DFT results

Q: What does ωB97M-V/SMD//B3LYP-D4 with no outer waters give for aqueous [TiO(C2H3O2)(OH)2(H2O)2]⁻ (distorted octahedral, singlet, ligand bound by 1 carboxyl O; ligand, in any protonation state: acetate)?
A: The HOMO energy is -10.209 eV, the LUMO energy (may be a diffuse state) is 0.775 eV, the continuum solvation energy is -334.0 kJ/mol and the dipole moment (about the center of mass) is 10.68 D.

Task: estimate the ωB97M-V//r²SCAN+rVV10 result for the etch step (*Ge)SiF3 + HF(g) → *GeH + SiF4(g) (HF breaking the last Si-Ge back bond; once the site has reacted with 2 F2; Ge in place of three of the site's Si neighbours) on Si(100)-(2×1), with one F on each dimer atom (1.18 nm² cell) (remark: not checked against measurements).
Answer: adsorption energy before reaction (negative if bound) -0.45 eV and reaction energy (from the separated reactants to the separated products) -1.12 eV

Q: What does r²SCAN+rVV10 give for HfCl4 on OH/H-terminated GaAs(110), one OH per top Ga and one H per top As (not dissociated, surface concentration 0.74E14 cm-2) (remark: not checked against measurements; the surface is metastable, as it has a lower form; at best metastable, as a reacted form is lower in r2SCAN+rVV10)?
A: The adsorption energy (negative if bound) is -1.73 eV.

Task: estimate the RPBE//rev-vdW-DF2 result for H2 adsorbed on Al/Ni-terminated NiAl(110) precovered with 8.5 Cl per nm² (0.94 nm² cell) (remark: the same calculation in rev-vdW-DF2 missed its lab check on clean surfaces).
Answer: adsorption energy (negative if bound) 0.01 eV and change in adsorption energy from the clean surface (positive if weaker) 0.00 eV

Q: What does DFT-HSE06 give for Hf0.5Zr0.5O2:(Y,F) in the polar Pca2₁ phase, 6.25% cation-site Y and 3.12% anion-site F (relaxed lattice parameters and positions (zero stress), one Hf15Zr15Y2O62F2 SQS, no configurational averaging)?
A: The mean static permittivity (at fixed strain) is 22.3, the static permittivity along the long axis a (at fixed strain) is 19.3, the static permittivity along b (at fixed strain) is 23.7 and the static permittivity along the polar axis c (at fixed strain) is 23.7.

Task: estimate the DFT-r2SCAN result for As on the Si site at the (112)[1-10] symmetric tilt grain boundary in C11b MoSi2 (1 solute atom per 0.82 nm²) (remark: not checked against measurements).
Answer: Rice-Wang change in the work of separation per solute atom (negative if embrittling) (solute at its most stable site on either fracture surface) -1.24 eV, change in the work of separation per area (solute at its most stable site on either fracture surface) -0.24 J/m² and free-surface segregation energy from a substitutional site in bulk MoSi2 (negative if bound) (solute at its most stable site on either fracture surface) -1.91 eV

Task: estimate the scalar-relativistic MP2 result for a two-atom system of uncharged B and Pd in free space (lowest-lying state found, classical elastic scattering, repulsive part of the interaction, vs. relative kinetic energy) (remark: not checked against measurements; less sure, as one determinant describes the pair poorly).
Answer: momentum-transfer cross section (at 100 eV) 2.28 Å², momentum-transfer cross section (at 300 eV) 1.37 Å², momentum-transfer cross section (at 1000 eV) 0.631 Å² and momentum-transfer cross section (at 3000 eV) 0.273 Å²

Q: What does r²SCAN+rVV10 give for the reaction O-H* + Mo(cht)(CO)3 → O-Mo(CO)3(cht·H)* (Mo(cht)(CO)3 = tricarbonyl(cycloheptatriene)molybdenum) at a full inhibitor layer of butylphosphonic acid (bound by BuPO3H2 + OH* → PC4H10O3* + H2O; 3.4 per nm²) on amorphous SiO2 with 4.1 OH per nm² (1.45 nm² cell) (remark: an unconfirmed saddle; one patch of a glass that a learned potential made; the slab has a lower form)?
A: The Bader charge of the reacting O atom at the transition state is -1.51 e, the Bader charge of the reacting H atom at the transition state is 0.43 e, the Bader charge of the reacting Mo atom at the transition state is 1.49 e and the Bader charge of the reacting C atom at the transition state is -0.33 e.